Simulation summary

According to rev-vdW-DF2//r2SCAN+rVV10, the etch step *Ga + *OH + HF(g) + NH3(g) → *Ga-F + H2O(g) + NH3(g) (HF turning OH into H2O, with NH3 as the proton's relay) on GaAs(110), with one OH on each top Ga and one H on each top As (1.35 nm² cell) (remark: not checked against measurements; the surface is metastable, as it has a lower form) has a co-adsorption energy of both molecules before reaction (negative if bound) of -1.31 eV, a reaction energy (from the separated reactants to the separated products) of -0.38 eV, a reaction energy (from the separated reactants to the adsorbed products, before desorption) of -1.47 eV and a desorption energy of both gaseous products of 1.09 eV.
According to RPBE//r2SCAN+rVV10, the etch step (*Ge)GeH2Cl + HF(g) + H2O(g) → *GeH + GeH2ClF(g) + H2O(g) (HF breaking the last Ge-Ge back bond, with H2O as the proton's relay) on hydrogen-terminated germanium (111) with one Ge-H bond per top-layer atom (1.25 nm² supercell) (remark: not checked against measurements) has a co-adsorption energy of both molecules before reaction (negative if bound) of -0.38 eV, a reaction energy (from the separated reactants to the separated products) of -0.20 eV, a reaction energy (from the separated reactants to the adsorbed products, before desorption) of -0.06 eV and a desorption energy of both gaseous products of -0.14 eV.
According to HSE06-D3(BJ)//r2SCAN+rVV10 with a ωB97M-V cluster correction, the etch step (*O)2SiF2 + HF(g) + MeOH(g) → (*O)SiF3 + *OH + CH3OH(g) (HF breaking the Si-O back bond, with MeOH as the proton's relay) on α-quartz SiO2(0001) surface with 9.7 geminal OH groups per nm² (1.44 nm² supercell) (remark: not checked against measurements) has a co-adsorption energy of both molecules before reaction (negative if bound) of -1.39 eV, a reaction energy (from the separated reactants to the separated products) of 0.06 eV and a reaction energy (from the separated reactants to the adsorbed products, before desorption) of -0.41 eV.
At the RPBE//r2SCAN+rVV10 level, the etch step (*N)SiF3 + HF(g) + H2O(g) → *NH + H2O(g) + SiF4(g) (HF breaking the last Si-N back bond, with H2O as the proton's relay; once the site has reacted with 2 HF; the site also has a dative bond) on β-Si3N4(0001) terminated with 6.0 NH2/nm² and 6.0 NH/nm² (surface unit cell of 1.50 nm²) (remark: not checked against measurements; a proton is already shared or passed in the adsorbed state; the reference surface relaxed to a lower form) shows a co-adsorption energy of both molecules before reaction (negative if bound) of -0.43 eV.
At the rev-vdW-DF2//r2SCAN+rVV10 level, the etch step (*Ge)(*GeH)(*Si)Si(OH) + HF(g) + HF(g) → (*Ge)(*Si)SiF(OH) + *GeH2 + HF(g) (HF breaking the Si-Ge dimer bond, with a second HF as the proton's relay) on (100) surface of Si0.5Ge0.5 whose dimers each carry OH on silicon and H on germanium, on alternate sides of the row (1.22 nm² surface cell, reaction at Si breaking its 2.46 Å bond, initial-state bond distances 1.66 Å (O), 2.36 Å (Si), 2.40 Å (Ge) and 2.46 Å (Ge)) (remark: not checked against measurements; one random arrangement of the alloy) shows a co-adsorption energy of both molecules before reaction (negative if bound) of -1.38 eV.
At the rev-vdW-DF2//r2SCAN+rVV10 level, the etch step *Ga + *NH2 + HCl(g) + H2O(g) → *Ga-Cl + H2O(g) + NH3(g) (HCl turning NH2 into NH3, with H2O as the proton's relay) on GaN(10-10) surface with one NH2 on every surface Ga atom and one H on every surface N atom (0.99 nm² supercell) (remark: not checked against measurements) shows a co-adsorption energy of both molecules before reaction (negative if bound) of -1.01 eV, a reaction energy (from the separated reactants to the separated products) of -0.98 eV, a reaction energy (from the separated reactants to the separated products, at the best site found) of -1.09 eV, a reaction energy (from the separated reactants to the adsorbed products, before desorption) of -1.86 eV and a desorption energy of both gaseous products of 0.87 eV.
According to HSE06-D3(BJ)//r2SCAN+rVV10, the etch step (*N)(*O)2SiF + HF(g) + HF(g) → (*N)(*O)SiF2 + *OH + HF(g) (HF breaking the Si-O back bond, with a second HF as the proton's relay) on amorphous Si2N2O with 1.7 NH2, 3.4 OH and 3.4 NH per nm² (at the Si that starts bonded to F at 1.59, O at 1.62, O at 1.62 and N at 1.70 Å, whose 1.62 Å bond breaks, 1.18 nm² cell) (remark: not checked against measurements; one patch of a glass that a learned potential made; one site of one small amorphous model; the surface is metastable, as it has a lower form) has a co-adsorption energy of both molecules before reaction (negative if bound) of -1.41 eV.
At the rev-vdW-DF2//r2SCAN+rVV10 level, the etch step *TiF + *O + HF(g) + H2O(g) → *TiF-F + *O-H + H2O(g), where F is shared with Ti (HF splitting its H-F bond over TiF and O, with H2O as the proton's relay) on anatase TiO2(101) fluorinated to 5.2 terminal plus 5.2 bridging F per nm² (at a site with one Ti that starts bonded to O at 1.86, O at 1.93, O at 1.93, O at 1.96, O at 2.00 and F at 1.98 Å, 1.16 nm² cell) (remark: not checked against measurements) shows a co-adsorption energy of both molecules before reaction (negative if bound) of -0.64 eV and a reaction energy (from the separated reactants to the separated products) of 0.60 eV.